Computed values

formula	space group	system	method	remark	specific surface energy [J m⁻²]
Al<sub>2</sub>CS	I-42d	(110) surface, 5.3-Å-thick slab	HISS	doubtful: it includes the strain energy of another functional's geometry	1.73